SrCaSn2O6 (space group Pmn21), (010) surface, ending in 2 O over Ca, from the bulk band edges by r2SCAN -> CBM depth below vacuum 4.25 eV
orthorhombic ZnDyCsSe3(011) (space group Cmcm), Zn-terminated, with Se, Se, Se and Cs beneath, from the bulk band edges by HSE06 (remark: 4f levels left out) -> CBM depth below vacuum 2.62 eV
CaMgSnO4 (space group Imma), (001) surface, ending in Ca over 2 O, from the bulk band edges by HSE06 -> CBM depth below vacuum 1.59 eV
beta-CrPO4(112), O-terminated, with O beneath, from the bulk band edges by HSE06 -> CBM depth below vacuum 4.58 eV
LaC6N9 (space group Cmcm), (001) surface, ending in N over 2 C, from the bulk band edges by HSE06 -> CBM depth below vacuum 2.82 eV
orthorhombic Cd2MgSe2S(110) (space group Cmc2_1), CdSe-terminated, with CdSe beneath, from the bulk band edges by HSE06 -> CBM depth below vacuum 4.20 eV
Na2AgAs (space group Cmcm), (001) surface, ending in half a plane of Na2As over Ag, from the bulk band edges by r2SCAN -> CBM depth below vacuum 2.46 eV
Zn2GeSiP4 (space group I-4), (001) surface, ending in half a plane of ZnGe over 2 P, from the bulk band edges by HSE06 -> CBM depth below vacuum 2.99 eV
monoclinic CoCaSi2O6(110) (space group C2/c), O-terminated, with Co, O and Si beneath, from the bulk band edges by r2SCAN+U -> CBM depth below vacuum 3.08 eV
cubic ordered In0.875Al0.125Sb(100) (space group F-43m), terminated by half a plane of In, with 4 Sb beneath, from the bulk band edges by HSE06 -> CBM depth below vacuum 4.03 eV
alpha-GdB3O6(010), terminated by 2 B, with 2 O beneath, from the bulk band edges by HSE06 -> CBM depth below vacuum 1.12 eV
Rh2O3(II)-type Fe2O3(101) (space group Pbcn), O-terminated, with Fe beneath, from the bulk band edges by r2SCAN+U -> CBM depth below vacuum 4.36 eV; vs experimental value: Fe2O3 (α, R-3c): electron affinity 4.5 eV
trigonal MgCa2O3(10-11) (space group P-3m1), terminated by half a plane of Ca, with O and Ca beneath, from the bulk band edges by HSE06 -> CBM depth below vacuum -1.29 eV
tetragonal GaHg2CuS4(110) (space group I-4), terminated by half a plane of CuHg, with S beneath, from the bulk band edges by HSE06 -> CBM depth below vacuum 5.61 eV
trigonal CaCl2·6H2O(0001) (space group P321), Cl-terminated, with 3 H beneath, from the bulk band edges by HSE06 -> CBM depth below vacuum 2.72 eV
monoclinic Ta2Sm2O7Cl2(001) (space group C2/m), terminated by half a plane of O, with Cl beneath, from the bulk band edges by HSE06 (remark: 4f levels left out) -> CBM depth below vacuum 4.86 eV
orthorhombic AgYSrSe3(001) (space group Cmcm), terminated by half a plane of SrAgSe, with Se beneath, from the bulk band edges by r2SCAN+rVV10 -> CBM depth below vacuum 3.24 eV
trigonal ordered ZnSe0.5S0.5(11-20) (space group P3m1), Zn2SeS-terminated, with Zn2SeS beneath, from the bulk band edges by r2SCAN -> CBM depth below vacuum 3.84 eV
chalcopyrite-type ZnGeP2(001), terminated by half a plane of P, with ZnGe beneath, from the bulk band edges by r2SCAN -> CBM depth below vacuum 4.12 eV; vs experimental value: ZnGeP2 (I-42d): electron affinity 3.58 eV
La3Ga5HfO14 (space group P321), (10-10) surface, ending in Ga over O, from the bulk band edges by HSE06 -> CBM depth below vacuum 3.14 eV
tetragonal Cu3TmBa2O6(103) (space group P4/mmm), O-terminated, with O and O beneath, from the bulk band edges by r2SCAN (remark: 4f levels left out) -> CBM depth below vacuum 4.18 eV
monoclinic C8H8BF2LiN2O4(110) (space group P2_1/m), terminated by H (out of COH), with 2 H (out of COH3), N (out of NF), C, F, C, CH (out of CH2), CH2, C, BO (out of BOF) and C beneath, from the bulk band edges by r2SCAN+rVV10 -> CBM depth below vacuum 3.35 eV
YAgTe2 (space group P-421m), (100) surface, ending in Te over YAg, from the bulk band edges by HSE06 -> CBM depth below vacuum 4.42 eV
cubic ZnCu2O4(111) (space group Fd-3m), Cu-terminated, with Zn beneath, from the bulk band edges by r2SCAN -> CBM depth below vacuum 3.80 eV
A-type Y2O3(0001), O-terminated, with Y beneath, from the bulk band edges by HSE06 -> CBM depth below vacuum 1.39 eV; vs experimental value: Y2O3 (Ia-3): electron affinity 1.84 eV
orthorhombic Sb6O15S2(100) (space group Ccc2), O-terminated, with O, S, SbO, O, O, O, Sb, Sb and O beneath, from the bulk band edges by HSE06 -> CBM depth below vacuum 4.28 eV
orthorhombic Sr2BaO3(103) (space group Immm), Sr2BaO3-terminated, with Sr2BaO3 beneath, from the bulk band edges by HSE06 -> CBM depth below vacuum 0.12 eV
Nb2Ru3Ge2 (space group R3m), (01-15) surface, ending in Nb over Ru and Ge, from the bulk band edges by r2SCAN -> CBM depth below vacuum 3.65 eV
Ba4TeSe2S (space group Imma), (110) surface, ending in Ba4TeSe2S over Ba4TeSe2S, from the bulk band edges by HSE06 -> CBM depth below vacuum 2.24 eV
monoclinic As2Se3(021) (space group P2_1/c), terminated by half a plane of Se, with 2 As (out of As3Se2), Se (out of AsSe), AsSe (out of As2Se), Se, Se, As, half a plane of Se and 2 Se beneath, from the bulk band edges by r2SCAN+rVV10 -> CBM depth below vacuum 3.89 eV
rhombohedral Ni5Ba6O15(11-20) (space group R32), terminated by 2 Ba, with BaO2 beneath, from the bulk band edges by HSE06 -> CBM depth below vacuum 1.32 eV
monoclinic NbCuO3(001) (space group C2/m), terminated by half a plane of Cu, with O beneath, from the bulk band edges by HSE06 -> CBM depth below vacuum 4.23 eV